HfZn4Zr(100) (space group No. 71), 6.4-Å-thick slab; r²SCAN+SOC; density of states within about 0.2 eV of the Fermi level 0.942 states/eV per atom
IrNb3Pt2(101) (space group No. 123), 5.5-Å-thick slab; DFT-r2SCAN; calculated band gap 0.0 eV